Hg$_{2}$Cd$_{3}$SSe$_{4}$ (space group R3m)
functional: PET-MAD-S 1.6 (machine-learned potential)
Voigt–Reuss–Hill shear modulus: 14.61 GPa
Hill-averaged Young's modulus: 39.85 GPa
elastic constant C$_{11}$: 73.30 GPa
elastic constant C$_{12}$: 39.33 GPa
elastic constant C$_{13}$: 33.77 GPa
elastic constant C$_{33}$: 78.55 GPa